First-principles data

According to derived from diffusion Monte Carlo on cohesion (with LDA's fixed nodes) and from the RPA on formation and cohesion (on r²SCAN's orbitals), rhombohedral AlTe (space group R3m, No. 160) has a RPA underestimation of the cohesive energy of 0.17 eV atom⁻¹.

At the r²SCAN+rVV10 level, orthorhombic YSnVS<sub>5</sub> (space group Pbam, No. 55) shows a cell volume per atom of 21.0 Å³/atom.

At the r²SCAN+U level, orthorhombic CoAlO<sub>3</sub> (space group Fddd, No. 70) (no spin) shows an E<sub>form</sub> of -2.22 eV atom⁻¹.

According to r²SCAN+rVV10, MnFeSe2I (space group R3m) has a cell volume per atom of 25.6 Å³/atom.

At the r2SCAN level, trigonal CaBe<sub>2</sub>As<sub>2</sub> (space group P-3m1, No. 164) shows an E<sub>form</sub> of -0.76 eV atom⁻¹.

According to r2SCAN, the (001) surface of Pm3Ag2 (space group P4/mmm) has a γ<sub>surf</sub> of 0.91 J m⁻².

According to r²SCAN+U, triclinic K<sub>2</sub>LiTi<sub>5</sub>O<sub>12</sub> (space group P1, No. 1) (remark: the magnetic order is undecided) has a magnetic moment of 0.05 Bohr magnetons per atom.

According to r2SCAN, orthorhombic In<sub>2</sub>SiO<sub>5</sub> (space group Pnma, No. 62) has an E<sub>form</sub> of -2.25 eV atom⁻¹.

According to the RPA on a reaction (on r²SCAN's orbitals), hexagonal Nb<sub>3</sub>S<sub>4</sub> (space group P6<sub>3</sub>/m, No. 176) (reaction: anode_Li) has a RPA average voltage vs. Li down to 0.05 V of 1.22 V.

According to r²SCAN+rVV10, triclinic NiHfSe<sub>4</sub> (space group P-1, No. 2) has an E<sub>form</sub> of -0.88 eV atom⁻¹.

According to r2SCAN, tetragonal Y<sub>2</sub>CoNi (space group I4<sub>1</sub>md, No. 109) has a B<sub>0</sub> of 68 GPa.

At the r2SCAN level, RbHg2O2 (space group P-1) shows a magnetic moment of 0.00 Bohr magnetons per atom.